Calculated properties

Within r2SCAN ΔSCF on r2SCAN+rVV10 geometries, an N atom (in C8H25N4Ti; bonded to H, 2 C and Ti; donating an H bond to O) of reacted Ti(NMe2)4 (turned into C8H25N4Ti (with H from the slab, on O)) on β-Si₃N₄(0001) termination carrying 6.0 OH + 6.0 NH per nm² (at a coverage of 0.67/nm²) (remark: not checked against measurements; the surface is metastable, as it has a lower form; other products may be lower) is found to have a ΔBE(N 1s) vs. N bonded to 2 C and Ti in Ti(NMe2)4(g) of 2.78 eV, an initial-state part of the N 1s shift (relative to N bonded to 2 C and Ti in gaseous Ti(NMe2)4) of 2.95 eV and a final-state (screening) part of the N 1s shift (relative to N bonded to 2 C and Ti in gaseous Ti(NMe2)4) of -0.17 eV.

An N atom (in C16H40N4Ta, which has no bond to the surface; bonded to C and Ta) of reacted Ta(NtBu)(NEt2)3 (turned into C16H40N4Ta (with H from the slab, with no bond to the surface)) on Ru(0001) with 1 ML of H in fcc sites (at a coverage of 0.63/nm²) was studied in r2SCAN ΔSCF on r2SCAN+rVV10 geometries (remark: not checked against measurements; other products may be lower; the hole is probably overscreened in this small cell; a charge-transfer final state, so the main line may lie higher), where its core-level N 1s binding-energy shift (relative to N bonded to C and Ta in gaseous Ta(NtBu)(NEt2)3, after adding the adsorbate-free surface's work function) equals 1.40 eV and its final-state (screening) part of the N 1s shift (relative to N bonded to C and Ta in gaseous Ta(NtBu)(NEt2)3, after adding the adsorbate-free surface's work function) equals -1.03 eV.

Within r2SCAN ΔSCF on HSE06 geometries, an N atom (bonded to 2 Si at 1.74 to 1.75 Å and 1 Al at 1.90 Å; 0.0 Å from the defect's centre; 1.1 Å into the amorphous Si3N4 from the interface at the metal face (0001) of Al0.25Ga0.75N) at an N dangling bond (backed by two Si and one Al) (charge -1; 1.1 Å into the amorphous Si3N4 from the interface at the metal face (0001) of Al0.25Ga0.75N) in a stack of Si3N4 on the polar faces of Al0.25Ga0.75N (remark: atoms' shifts narrowly missed their lab check; one small model of the interface) is found to have a N 1s chemical shift relative to the same atom in the absence of the defect of -2.63 eV.

An N atom (in C6H18N3Sn; bonded to 2 C and Sn) of the adsorbed product of the step O-H* + Sn(NMe2)4 → O-Sn(NMe2)3* + HNMe2 on hydroxyl-terminated monoclinic HfO₂ (1̄11) (terminal OH: 2.3 nm⁻², bridging OH: 2.3 nm⁻², H₂O: 2.3 nm⁻²) (at a coverage of 0.76/nm²) was studied in HSE06 ΔSCF on r2SCAN+rVV10 geometries (remark: not checked against measurements; the product may have lower forms), where its ΔEB(N 1s) vs. gas-phase Sn[N(CH3)2]4 (N bonded to 2 C and Sn) equals -1.01 eV.